Cs2KCrF6 (space group Fm-3m) was studied in DD-r2SCANH, where its magnetic moment equals 0.30 μB/atom.
Within r2SCAN, CsCrSb2S7 (space group C2) (spins parallel) (remark: doubtful: the cell isn't fully relaxed) is found to have a magnetic moment of 0.27 μB/atom.